Computed values

RhCu₂Al₃ in Fmm2, no. 42
functional: PBEsol
average volume per atom: 13.6 Å³ per atom